Computed values

According to DFT-HSE06, the (100) surface of tin mercury selenide SnHg₃Se₄ [No. 121] (d_slab = 15.7 Å) has a calculated Eg of 0.7 eV. At the DFT-PBEsol level, a Pb substitutional on Mo (site 2 of 2) in molybdenum nitride MoN [No. 194] (on 1 of 16 sublattice sites) shows a unit-cell parameter a of 2.860 Å, a cell parameter along the c axis of 11.42 Å, an average distance from the impurity site to the 6 nearest atoms of 2.364 Å and a relative change in volume per atom of 3.332 %. At the DFT-PBEsol level, a neutral missing Ba atom (5-fold site) in Ba-Ag-Ga compound Ba₄Ag₂Ga [No. 166] (28-atom supercell, referenced to the pure elements) shows an E_form of 1.4 eV. At the vdW-DF-cx level, the HgZn₄S₃Se₂ (100) surface [No. 44] (d_slab = 7.9 Å) shows an ionization potential of 5.7 eV. According to DFT-r2SCAN, the (110) surface of Ba-Zn compound Ba₂Zn [No. 139] (d_slab = 14.3 Å) has a surface energy of 0.4 J/m². According to DFT-PBEsol, a (112̄0)-oriented slab of Co-Cu-Al compound CoCu₂Al (approximately 8 Å thick, with Sn on the outermost Al sites) has a nearest-neighbor distance averaged over all atoms of 2.408 Å, a vertical height h between the lowest and highest atoms of 7.721 Å and a nearest-neighbour distance from a substitution site to the rest of the slab of 2.591 Å. According to PET-MAD-S 1.6 (machine-learned potential), the La-Pd-Al compound LaPd₅Al₂ [No. 139] has a bulk modulus B of 116 GPa. According to HISS, the (010) surface of scandium indium nitride ScIn₄N₅ [No. 8] (d_slab = 7.0 Å) has an ionization potential of 5.7 eV.